We ran r2SCAN meta-GGA on barium vanadium oxide (Ba₂V₂O₇) in P1̄ and found that its magnetic moment is 0.00 μB per atom.
We ran r2SCAN meta-GGA on Ba₃In₂O₅F₂ in I4/mmm and found that its density ρ is 6.29 g/cc, its E_hull (compound itself excluded from the hull) is 10 meV/atom and its E_coh per atom is 5.01 eV/atom.
We ran r2SCAN meta-GGA on TaCd₈Zn₇Si₁₆P₃₂ in I4̄ and found that its density ρ is 3.83 g/cc, its E_hull (compound itself excluded from the hull) is 62 meV/atom and its E_coh per atom is 3.58 eV/atom.
We ran r2SCAN+rVV10 on (NH₄)₂PtCl₆ in Fm3̄m and found that its formation energy per atom is -0.75 eV/atom. Measurements on it find a formation enthalpy of -992 kJ/mol (298 K).
We ran DFT-LDA on intermetallic ZrZn₃ in P6₃/mmc and found that its bulk modulus is 126 GPa.
When barium copper thorium sulfide (Ba₂Cu₂ThS₅) in C2/m is calculated with the study of doping limits (r2SCAN+rVV10, against HSE06's band edges), the n-type Fermi-level limit below EC is 0.064 eV and the p-type doping limit relative to the valence band maximum is -0.25 eV.
When the (210) surface of TmLuOs in Pnma is calculated with r2SCAN meta-GGA, the electron work function is 3.47 eV.
We ran the study of adsorption in HSE06+D4 (starting from r2SCAN+rVV10's structures) on the Sb₃AsS₆ (010) surface in Pmc2₁ and found that its adsorption energy E_ads of CO calculated using HSE06 with the D4 dispersion correction is -0.35 eV.
We ran r2SCAN meta-GGA on yttrium ruthenium telluride (Y₇Ru₂Te₂) in Imm2 and found that its magnetic moment is 0.15 μB per atom.
When yttrium zirconium oxide (Y₂ZrO₅) in Pnma is calculated with r2SCAN, of the electrons alone, at long wavelengths, the n is 2.162 and the refractive index anisotropy (Δn) is 0.059.
We ran HSE06 hybrid DFT on calcium bismuth oxide (Ca₄Bi₆O₁₃) in Amm2 and found that its magnetic moment is 0.00 μB per atom.
When lithium barium manganese nitride (Li₃BaMnN₃) in R3̄ is calculated with r2SCAN meta-GGA, the mean atomic volume is 12.6 Å3/atom.
When zirconium vanadium nitride (Zr₃₁VN₃₂) in Pm3̄m is calculated with r2SCAN meta-GGA, the mean atomic volume is 12.0 Å3/atom.
We ran r2SCANh on platinum tin rhenium sulfide (Pt₇Sn₈ReS₈) in P1 and found that its density ρ is 9.81 g/cc and its E_hull (compound itself excluded from the hull) is 92 meV/atom.
When intermetallic MgZr₂Cu in P4/mmm is calculated with r2SCAN meta-GGA, the magnetic moment is 0.00 μB per atom.
When tantalum selenide (TaSe₃) in P2₁/m is calculated with r2SCAN+D4, the magnetic moment is 0.00 μB per atom.